Simulation summary

Formula, System, Functional, Remark, Shortest bond length Mo-F [Å], Longest bond length Mo-F [Å], Bond length Mo-O (to the surface) [Å], Height above the adsorbate-free surface's top heavy atom [Å]
pristine bixbyite-type In₂O₃(111), "Mo atom (in F5Mo; bonded to 5 F, and to O of the surface) of reacted MoF6 (split into F5MoO (with O from the slab, on In) and F (on In)), coverage 0.56 per nm²", r²SCAN+rVV10, other products may be lower, 1.83, 2.07, 1.66, 2.3